Computed values

Q: What does transition-state theory with Eckart tunneling on ωB97M-V//ωB97X-D3(BJ) give for the vapor-phase ligand metathesis of Ga(C₂H₅)₃ with SiH₂Cl₂ giving Ga(C₂H₅)₂Cl and SiH₂ClCH₂CH₃ (remark: not checked against measurements)?
A: The log₁₀[k∞(100 °C)/(cm³ molec⁻¹ s⁻¹)] is -27.5, the log₁₀[k∞(200 °C)/(cm³ molec⁻¹ s⁻¹)] is -25.0, the log₁₀[k∞(300 °C)/(cm³ molec⁻¹ s⁻¹)] is -23.3 and the log₁₀[k∞(400 °C)/(cm³ molec⁻¹ s⁻¹)] is -22.1.

Q: What does DFT-PBEsol give for the band of the O-H stretch of weakly hydrogen-bonded OH bonded to Si (3 modes per cell) at the reacting site after the step O-H* + HfCl4 → O-HfCl3* + HCl on OH-terminated amorphous SiO₂ (4.1 OH nm⁻²) (1.5 nm² per periodic cell) (remark: such values missed their lab check in r2SCAN+rVV10; one small patch, and a learned potential made the glass; the product may have lower forms)?
A: The intensity-weighted band center in the harmonic approximation is 3560 cm^-1.

Task: estimate the rev-vdW-DF2//r²SCAN+rVV10 result for the etch step *AlF + HF(g) → *AlF-F + H (on 1 N) (HF splitting its H-F bond) on (101̄0) face of AlN with one F adsorbed on each topmost Al site and one H on each topmost N site (A_cell = 0.93 nm²) (remark: not checked against measurements; a higher saddle may lie on the way; the saddle covers only a later part of the step; the saddle covers only part of the step).
Answer: reverse barrier height 1.01 eV

Task: estimate the DD-PBE0 on HSE06 geometries result for substitutional nickel in silicon (charge +1, spin 1/2, about C3v symmetry, nucleus: Si with 4 Si at 2.35 to 2.37 Å, 3.92 Å from the atom with the most spin, mean of 3 alike) (remark: sensitive to the k-mesh).
Answer: ∫(ρ↑ − ρ↓) dV over the atom's Voronoi cell 0.033 electrons

Task: estimate the r²SCAN on r²SCAN+rVV10 geometries result for 2H-WSe₂:V (P63/mmc, [V] = 5.0×10²⁰ cm⁻³, 3.12% of W sites) (layered bulk, ordered array of neutral dopants, undoped r2SCAN+rVV10 cell) (remark: not checked against measurements).
Answer: spin-orbit-induced change in the band-filling energy Ev − EF of the undoped host at equivalent rigid-band hole doping -0.053 eV

Task: estimate the B3LYP-D4/C-PCM with no outer waters result for aqueous [Hf(C2H3O2)(OH)4(H2O)]⁻ (octahedral, singlet, ligand bound by 1 carboxyl O; ligand, in any protonation state: acetate).
Answer: Hf-O(carboxy) bond length 2.222 Å, shortest hafnium–hydroxide bond length 2.034 Å, longest Hf–OH bond length 2.066 Å and Hf–O distance to the aqua ligand 2.359 Å

Q: What does B2GP-PLYP-D3(BJ)//ωB97X-D3(BJ) give for the gas-phase ion-pair formation e⁻ + AlMe2(OMe) → AlMe2⁺ + OCH3⁻ + e⁻ (remark: not checked against measurements)?
A: The thermodynamic energy threshold E_thr at 0 K is 9.61 eV.

Task: estimate the r²SCAN+rVV10 result for a surface O atom (bonded to H, and to S of the adsorbate; accepting an H bond from O, donating an H bond to O; 0.1 Å below the adsorbate-free surface's top heavy atom) beside reacted atomic S (turned into HOS (with OH from the slab, on Al)) on amorphous Al₂O₃ surface at a coverage of 7.2 OH per nm² (θ = 0.90 nm⁻²) (remark: one small patch, and a learned potential made the glass; the surface is metastable, as it has a lower form; other products may be lower).
Answer: O–H bond length 0.98 Å, distance from surface O to the bonded S atom of the adsorbate 1.71 Å, H···acceptor distance of the hydrogen bond accepted from O 1.91 Å and H···acceptor distance of the hydrogen bond donated to O 1.94 Å

Q: What does HSE06-D3(BJ) on r²SCAN+rVV10 geometries give for a bilayer of H-MoSTe (Te-Mo-S from the bottom) on WSe2 in AbA AbA stacking (sites lettered from the bottom, anions in capitals, strained to a common lattice) (remark: not checked against measurements)?
A: The out-of-plane potential difference (top minus bottom, in vacuum) is -1556.4 mV.

Q: What does a collision-limit estimate on ωB97M-V//PBE0-D3(BJ) give for the gas-phase reaction ZrEt4 → ZrEt3 + Et (remark: not checked against measurements)?
A: The log10 of the upper-bound first-order rate constant (s⁻¹) in the high-pressure limit at 200 °C is -12.6, the log10 of the upper-bound first-order rate constant (s⁻¹) in the high-pressure limit at 300 °C is -7.0 and the log10 of the upper-bound first-order rate constant (s⁻¹) in the high-pressure limit at 400 °C is -3.1.

Q: What does harmonic transition-state theory on r²SCAN+rVV10//rev-vdW-DF2 give for the reaction Ta(HCl)(NH)Cl2* → Ta(NH)Cl2* + HCl* on N-terminated ε-TaN(10-11) (remark: the same calculation in rev-vdW-DF2 missed its lab check on barriers; a reactant or product has no intact minimum)?
A: The decadic logarithm of the forward rate coefficient in s⁻¹ at 200 °C is 5.1, the decadic logarithm of the forward rate coefficient in s⁻¹ at 300 °C is 6.4 and the decadic logarithm of the forward rate coefficient in s⁻¹ at 400 °C is 7.3.

Task: estimate the r²SCAN ΔSCF result for a zinc atom occupying a titanium lattice site in rutile titanium dioxide (charge 0, atom: O with 1 O at 1.48 Å and 2 Ti at 1.98 to 2.13 Å, 2.9 Å from the defect) (remark: such values missed their lab check).
Answer: binding-energy shift of the O 1s photoemission peak from its position in the defect-free material 2.30 eV, initial-state term of ΔEB(O 1s) (defective minus perfect crystal) 1.97 eV and final-state term of the O 1s CLS (referenced to the defect-free bulk) 0.33 eV